Computed values

[optB88-vdW//rev-vdW-DF2] Al-terminated Ni2Al3(10-11) with adsorbed Al(CH3CH(CH2)CH3)2(CH2CHCH2) (remark: the same calculation in rev-vdW-DF2 missed its lab check on binding energies; some starts fell apart, so it may be short-lived): harmonic free energy of adsorption at 10 Pa and 200 °C = -1.05 eV, harmonic free energy of adsorption at 10 Pa and 300 °C = -0.73 eV, harmonic free energy of adsorption at 10 Pa and 400 °C = -0.42 eV
[rev-vdW-DF2] AlCpI2 adsorbed on Al/Cu-terminated η2-CuAl(001) (axes b < c < a) (remark: this method missed its lab check on binding energies; an adsorbate's ring lies on the surface, and has nearly left its metal): harmonic free energy of adsorption at 10 Pa and 200 °C = -1.20 eV, harmonic free energy of adsorption at 10 Pa and 300 °C = -0.89 eV, harmonic free energy of adsorption at 10 Pa and 400 °C = -0.58 eV
[RPBE//rev-vdW-DF2] SiH3CH3 adsorbed on Si/Ti-terminated C54-TiSi2(131) (axes a < b < c) (remark: the same calculation in rev-vdW-DF2 missed its lab check on binding energies): harmonic free energy of adsorption at 10 Pa and 200 °C = 0.81 eV, harmonic free energy of adsorption at 10 Pa and 300 °C = 1.05 eV, harmonic free energy of adsorption at 10 Pa and 400 °C = 1.29 eV